DFT results

amorphous SiO2 bearing 4.1 OH groups per square nanometer, C atom (in a molecule with no bond to the surface; bonded to 3 H and C; one of 2 alike) of intact adsorbed SiMe3(NEt2), θ = 0.69 nm⁻² by HSE06 ΔSCF on r2SCAN+rVV10 geometries (remark: not checked against measurements; one small patch, and a learned potential made the glass; the surface is metastable, as it has a lower form; at best metastable, as a reacted form is lower) -> core-level C 1s binding-energy shift (relative to C bonded to 3 H and C in gaseous SiMe3(NEt2)) 0.48 eV